Computed values

formula; symmetry; case; theory; remark; CBM effective mass [m0]
La2ScAlO6; P4/mmm; at 8 GPa; PBE; -; 0.60
hafnium titanate (HfTiO4); #26; -; r²SCAN+D3(BJ)-ATM; -; 1.62
CuTe2I; #14; -; PBE+D3(BJ); doubtful: it relaxed to a cell whose proportions differ from the given one's by over 8%; 0.47
sodium gold iodide (Na3AuI4); #166; -; PBEsol; -; 0.28
zirconium platinum germanide (ZrPtGe); #216; -; PBEsol; -; 1.11
Ag5Cl3I2; #71; +3% biaxial strain parallel to (001); PBE; -; 0.21
aluminium phosphate (AlPO4); #82; -; WC; -; 0.57
Na6AsPO8; #195; under 7.5 GPa; PBE; -; 0.47
Ga3Ti2AlO9; P-3m1; -; PBE; -; 0.73
indium monosulfide (InS); -; two-dimensional structure, uniaxially strained by +2.4% along a shortest lattice vector; AM05; -; 0.23
Tl2ZnSiS4; C2/m; on the lattice of Tl2ZnTiS4; PBE; -; 0.33
WS2; P63/mmc; +3.6% biaxial strain in the (0001) plane, other dimensions held; LDA; -; 0.41